DFT results

Compound & Space group & Theory & Result \\
\hline
Li1 O1 Tl1 & Pmmn, No. 59 & HSE06 hybrid DFT & theoretical least direct gap 1.60 eV; theoretical band gap with spin-orbit coupling 1.16 eV; theoretical least direct gap with spin-orbit coupling 1.57 eV \\
Nb2 Ru3 Si2 & R3m, No. 160 & r2SCAN meta-GGA & theoretical least direct gap 0.68 eV \\